DFT results

compound; space group; system; theory; harmonic average of the effective mass of holes over crystal directions [m0]
wurtzite MgTe; P63mc; +1% biaxial strain in the (0001) plane, other dimensions held; PBEsol; 0.438